Formula & System & Functional & Remark & Result \\
\hline
amorphous InGaZnO_x (In/Ga/Zn molar ratio 1/3/6) & O atom (bonded to 1 Ga and 2 Zn; 2.56 Å from the defect) at interstitial H (charge +1; as a hydroxyl; nearest metals Ga at 2.4 Å, Zn at 2.4 Å, Zn at 2.6 Å, Ga at 3.2 Å and Zn at 3.4 Å) & DFT (r2SCAN) & such values missed their lab check; a learned potential made the glass & ¹⁷O quadrupolar coupling constant C_Q 5.41 MHz; electric field gradient asymmetry parameter 0.78 \\
hydroxylated α-cristobalite SiO2(101) (single silanols, 4.9 OH/nm²) & Sn atom (in a molecule with no bond to the surface; bonded to 4 N) of intact adsorbed Sn(NMe2)4, coverage 0.61 per nm² & HSE06 ΔSCF on r2SCAN+rVV10 geometries & its lab check passed, but had no case like this; its calibration, in a metal, may not carry over & Sn 3d5/2 binding energy (referenced to the vacuum level of the adsorbate-free surface, calibrated to one measured line) 492.87 eV \\
bare α-Al2O3 (0001) substrate & intact adsorbed NF3, coverage 0.73 per nm² & r2SCAN on r2SCAN+rVV10 geometries & at best metastable, as a reacted form is lower & adsorbate-induced vacuum level shift relative to the adsorbate-free surface -0.29 eV \\
the reaction Ir(acac)(CO)2(g) + 3 H2O(g) → Ir(s) + 7 CO(g) + 13/2 H2(g) & acac: acetylacetonate & optB88-vdW//rev-vdW-DF2 & this method missed its lab check, putting depositions too far uphill & E_elec(products) − E_elec(reactants) 9.11 eV; free energy of reaction, ΔGr, at 200 °C and a partial pressure of 1 bar for each gas 1.28 eV; free energy of reaction, ΔGr, at 300 °C and a partial pressure of 1 bar for each gas -0.01 eV; free energy of reaction, ΔGr, at 400 °C and a partial pressure of 1 bar for each gas -1.31 eV \\